{"formula": "cubic K2SnCl6", "sg": "Fm-3m", "xc": "r2SCAN+SOC", "valence-band split-off energy [eV]": 0.069, "SOC-induced valence-band spin splitting [meV]": 0.00, "coefficient α of the SOC-induced valence-band spin splitting [eV Å]": 0.00, "conduction-band spin splitting Δc [meV]": 0.00, "k-linear conduction-band spin-splitting coefficient [eV Å]": 0.00}
{"formula": "C8H14O6", "sg": "P21", "xc": "DFT-HSE06", "calculated electronic band gap [eV]": 7.5}
{"formula": "Sr4Te2SeS", "sg": "P2/m", "xc": "r2SCAN+rVV10", "B/G": 1.54, "longitudinal wave speed cL [km s⁻¹]": 4.18, "transverse sound velocity [km s⁻¹]": 2.46, "average sound speed v_avg [km s⁻¹]": 2.73, "θ_Debye [K]": 254, "theoretical minimum κL [W m⁻¹ K⁻¹]": 0.49}
{"formula": "V2CuAl", "sg": "P4/mmm", "xc": "DFT-r2SCAN", "volume-normalized absorption cross section of a small nanosphere in water (400–700 nm) [μm²/μm³]": 9.7, "volume-normalized absorption cross section of a small nanosphere in water (700–1350 nm) [μm²/μm³]": 4.8}
{"formula": "RhIn8Bi2", "sg": "Cm", "xc": "DFT-r2SCAN", "intraband plasma frequency [eV]": 4.20, "r.m.s. Fermi speed [×10⁵ m/s]": 6.30, "bulk resistivity × electron mean free path [×10⁻¹⁶ Ω m²]": 19.3, "smallest intraband plasma frequency [eV]": 3.27, "maximum Drude plasma frequency [eV]": 5.05, "resistivity–mean free path product along the best axis [×10⁻¹⁶ Ω m²]": 14.7}
{"formula": "SrNiSb", "sg": "P63/mmc", "xc": "r2SCAN+rVV10", "Ni quadrupolar coupling magnitude [MHz]": 2.79, "maximum nickel nuclear quadrupole resonance (NQR) frequency [MHz]": 1.39, "Vzz at the Sb nucleus [×10²¹ V/m²]": -0.88, "EFG asymmetry (Sb)": 0.00, "Sb quadrupolar coupling magnitude [MHz]": 11.5, "maximum antimony nuclear quadrupole resonance (NQR) frequency [MHz]": 3.45}
{"formula": "Sc4InSbO", "sg": "Cmcm", "xc": "DFT-r2SCAN", "net magnetization [Bohr magnetons per atom]": 0.2}
{"formula": "ScZr2NiCu2In3", "sg": "Amm2", "xc": "DFT-r2SCAN", "net magnetization [Bohr magnetons per atom]": 0.0}
{"formula": "SrCa2Au4", "sg": "Immm", "xc": "DFT-r2SCAN", "Au 5d PDOS per atom integrated over occupied states": 9.8, "barycentre of the filled part of the Au 5d band referenced to the Fermi energy [eV]": -4.62}
{"formula": "Sb8Se9", "sg": "R-3m", "xc": "r2SCAN+rVV10", "Sb 5s contribution to N(EF) in states per eV per Sb atom": 0.004, "Sb 5p contribution to N(EF) in states per eV per Sb atom": 0.035, "Se 4p contribution to N(EF) in states per eV per Se atom": 0.009}
{"formula": "Ca4Au3Sn", "sg": "R-3m", "xc": "DFT-r2SCAN", "bare conduction-electron plasma energy Ep [eV]": 4.54, "ħω of the lowest plasmon [eV]": 11.39, "negative of the ratio of the real to the imaginary part of the permittivity at 633 nm": 1.4, "solar absorptance of an opaque sample [%]": 33, "daylight transmittance of a 10 nm film [%]": 49, "width of the hyperbolic region [eV]": 0.00}
{"formula": "Cs3CoO4", "sg": "Pnma", "xc": "r2SCAN+U", "Bader partial charge averaged over Cs sites [e]": 0.85, "Bader partial charge averaged over Co sites [e]": 1.68, "Bader partial charge averaged over O sites [e]": -1.06}
{"formula": "MgPtZn2", "sg": "Fm-3m", "xc": "DFT-r2SCAN", "interband imaginary permittivity ε″ at 3 eV": 11, "interband imaginary permittivity ε″ at 5 eV": 5.1}
{"formula": "Ti2CrPtN", "sg": "P4/mmm", "xc": "DFT-r2SCAN", "G [GPa]": 115, "modulus of elasticity in tension [GPa]": 292, "Poisson coefficient": 0.26, "theoretical density [g/cm³]": 9.05, "bulk modulus −V(∂P/∂V) [GPa]": 206, "universal anisotropy index A^U": 0.21}
{"formula": "CsScSe2", "sg": "R-3m", "xc": "DFT-HSE06", "calculated smallest direct band-gap energy Eg,dir [eV]": 2.93, "calculated band gap with SOC [eV]": 2.00, "calculated lowest direct bandgap including spin-orbit interaction [eV]": 2.77}
{"formula": "Sr2CuO2Cl2", "sg": "I4/mmm", "xc": "DFT-r2SCAN", "basal-plane hole effective mass [m_0]": 0.39}
{"formula": "RbMnCrF6", "sg": "P312", "xc": "r2SCAN+U", "separation of the two highest valence bands in the VBM spin channel [eV]": 0.00, "energy distance to the opposite-spin VBM [eV]": 2.98}
{"formula": "Pd2MnAl", "sg": "P4/mmm", "xc": "DFT-r2SCAN", "mean atoms-in-molecules (AIM) basin volume for Pd [Å^3]": 19.9, "mean atoms-in-molecules (AIM) basin volume for Mn [Å^3]": 10.9, "mean atoms-in-molecules (AIM) basin volume for Al [Å^3]": 7.5}
{"formula": "vivianite (Fe3(PO4)2·8H2O)", "xc": "r2SCAN+U+rVV10 shifted to the HSE06 gap", "direct-transition absorption onset at α = 1 × 10⁴ cm⁻¹ [eV]": 5.45, "calculated absorption edge offset above Eg [eV]": 1.55, "direct-transition absorption onset at α = 10 × 10⁴ cm⁻¹ [eV]": 6.78, "optical absorption coefficient for vertical transitions at a wavelength of 589 nm [per μm]": 0.00, "ideal solar conversion efficiency of a 0.5 micron thick PV cell without phonon-assisted absorption [%]": 0.0}
{"formula": "BaAgF4", "sg": "Cmcm", "xc": "DFT-r2SCAN", "remark": "metallic, and in good metals electrons carry most of the heat", "B/G": 3.05, "longitudinal wave speed cL [km s⁻¹]": 3.21, "transverse sound velocity [km s⁻¹]": 1.53, "average sound speed v_avg [km s⁻¹]": 1.72, "θ_Debye [K]": 200, "theoretical minimum κL [W m⁻¹ K⁻¹]": 0.53}
{"formula": "Rb3AmO4", "sg": "P2/c", "xc": "DFT-r2SCAN", "hole effective density of states (Nv) at 300 K [per cm³]": 3.1e+20, "separation of the two highest valence bands in the VBM spin channel [eV]": 0.00, "energy distance to the opposite-spin VBM [eV]": 1.01}
{"formula": "WRu2Pt", "sg": "P4/mmm", "xc": "DFT-r2SCAN", "W 5d contribution to N(EF) in states per eV per W atom": 0.27, "Ru 4d contribution to N(EF) in states per eV per Ru atom": 0.52, "Pt 5d contribution to N(EF) in states per eV per Pt atom": 0.17}
{"formula": "C32H16GeI4N8", "sg": "P-1", "xc": "r2SCAN+rVV10", "Vzz at the Ge nucleus [×10²¹ V/m²]": 8.09, "EFG asymmetry (Ge)": 0.09, "Ge quadrupolar coupling magnitude [MHz]": 38.3, "maximum germanium nuclear quadrupole resonance (NQR) frequency [MHz]": 6.38}
{"formula": "CdAlAsSe", "sg": "R3m", "xc": "r2SCAN+rVV10 shifted to the HSE06 gap", "calculated absorption edge offset above Eg [eV]": 0.07, "direct-transition absorption onset at α = 10 × 10⁴ cm⁻¹ [eV]": 3.29, "optical absorption coefficient for vertical transitions at a wavelength of 589 nm [per μm]": 1.1, "ideal solar conversion efficiency of a 0.5 micron thick PV cell without phonon-assisted absorption [%]": 19.6}
{"formula": "LaTeS", "sg": "P4/nmm", "xc": "r2SCAN+rVV10", "La 5d PDOS per atom integrated over occupied states": 1.8, "La 4f PDOS per atom integrated over occupied states": 0.2, "barycentre of the filled part of the La 4f band referenced to the Fermi energy [eV]": -2.70, "Te 5s PDOS per atom integrated over occupied states": 1.8, "barycentre of the filled part of the Te 5s band referenced to the Fermi energy [eV]": -12.13, "Te 5p PDOS per atom integrated over occupied states": 4.1}
{"formula": "Co3ZnGa2", "sg": "P4/mmm", "xc": "DFT-r2SCAN", "shortest Co–Ga distance [angstrom]": 2.45, "shortest Co–Zn distance [angstrom]": 2.50}
{"formula": "YInGeS4", "sg": "P21", "xc": "r2SCAN+rVV10", "shortest Ge–S distance [angstrom]": 2.20, "shortest Y–S distance [angstrom]": 2.78, "shortest In–S distance [angstrom]": 3.00}
{"formula": "Ba5LaPt4", "sg": "C2/m", "xc": "DFT-r2SCAN", "shortest La–Pt distance [angstrom]": 3.04, "shortest Ba–Pt distance [angstrom]": 3.06}
{"formula": "MgTa2Ru5B2", "sg": "P4/mbm", "xc": "DFT-r2SCAN", "resistivity–mean free path product along the worst axis [×10⁻¹⁶ Ω m²]": 24.3}
{"formula": "TlCr2PaO8", "sg": "C2/m", "xc": "DFT-r2SCAN", "net magnetization [T]": 0.11}
{"formula": "Ba2Ag4ZnGa3", "sg": "P-4m2", "xc": "DFT-r2SCAN", "bare conduction-electron plasma energy Ep [eV]": 4.15, "lowest bare plasma energy over all polarisations [eV]": 3.75, "ħω of the lowest plasmon [eV]": 10.30, "negative of the ratio of the real to the imaginary part of the permittivity at 633 nm": 0.72, "solar absorptance of an opaque sample [%]": 32, "daylight transmittance of a 10 nm film [%]": 29}
{"formula": "Ba2AgAu6Bi", "sg": "C2/m", "xc": "DFT-r2SCAN", "volume-normalized absorption cross section of a small nanosphere in water (400–700 nm) [μm²/μm³]": 23, "volume-normalized absorption cross section of a small nanosphere in water (700–1350 nm) [μm²/μm³]": 4.5}